A boron atom occupying a zinc lattice site in cubic spinel Ga2O4Zn (1 in 8) was studied in r²SCAN, where its computed largest energy gap near the Fermi level equals 3.128 eV and its computed E_LUMO − E_HOMO equals 0.000 eV.

Within vdW-DF-C09, the (10-10) surface plane of Al2C (P63/mmc, #194) (13.5 Å film) is found to have a surface energy per unit area of 1.6 J m-2.

Within HSE06, the (100) surface plane of Cu2HfSi2 (I4/mmm, #139) (5.5 Å film) (remark: doubtful: it includes the strain energy of another functional's geometry) is found to have a surface energy per unit area of 1.8 J m-2.

Within WC, LiNbO3-type O3SnZn (R3c, #161) is found to have a cell volume per atom of 11 A^3/atom.

The (10-10) surface plane of CuIn3Ir2Mg3 (P-62m, #189) (6.6 Å film) was studied in TM (remark: doubtful: it includes the strain energy of another functional's geometry), where its surface energy per unit area equals 1.6 J m-2.

Fe7InN2 (Fm-3m, #225) was studied in PBEsol, where its N(E) within ~0.4 eV of E_F equals 1.170 states/eV per atom, its spin polarisation in the vicinity of the Fermi level equals -23.15 % and its largest local magnetic moment (spin contribution) equals 3.015 μB.

Al4CoCu4IrPt2Zr4 (I-42m, #121) was studied in r2SCAN+rVV10, where its computed E_gap equals 0.0 eV.

Neutral rhodium on the platinum site in Al3PtRhRu (Amm2, #38) (24-atom cell, from the pure elements) was studied in r²SCAN, where its defect formation enthalpy ΔH_f equals -0.2 eV.

Within r²SCAN, a lithium atom occupying a germanium lattice site in L12 GeNi3 (1 in 8) is found to have a unit cell dimension a of 3.528 angstrom, an average distance from the dopant site to its 12 nearest neighbors of 2.496 angstrom and a change in cell volume per atom of -0.416 %.

Within PET-OMAD-S (machine-learned potential), the (110) surface plane of CaPt2Y (Fm-3m, #225) (12.1 Å film) is found to have a surface energy per unit area of 0.9 J m-2.

Within r²SCAN, a scandium atom occupying a tungsten lattice site in Ge2W (I4/mmm, #139) (1 in 9) is found to have a N(E) within ~0.4 eV of E_F of 0.261 states/eV per atom.

The (010) surface plane of Co2Mn (Cmcm, #63) (12.7 Å film) was studied in mBEEF, where its computed E_gap equals 0.0 eV.

Within r2SCAN+rVV10, the neutral gallium vacancy (site 3 of 6) in Ga6NP5 (P3m1, #156) (48-atom cell, from the pure elements) (remark: doubtful) is found to have a defect formation enthalpy ΔH_f of 4.3 eV.

A neutral Zn vacancy in BeZnSe2 (P-4m2) (32-atom cell) was studied in MN12-SX (remark: doubtful: a hybrid seldom loses a moment, so this one has probably kept a false state from its start), where its computed largest energy gap near the Fermi level equals 3.257 eV, its computed E_LUMO − E_HOMO equals 0.000 eV, its net magnetic moment of the simulation cell (spin only) equals 0.000 μB and its largest local magnetic moment (spin contribution) equals 0.000 μB.

The (10-10) surface plane of NiP2W (P63/mmc, #194) (14.4 Å film) was studied in HSEsol, where its N(E) within ~0.2 eV of E_F equals 0.333 states/eV per atom.

An iodine atom occupying a sulfur lattice site in S6Sn2Zr (P-31m, #162) (1 in 18) was studied in LDA (remark: doubtful: it includes the strain energy of another functional's geometry), where its energy of substitution equals -0.4 eV.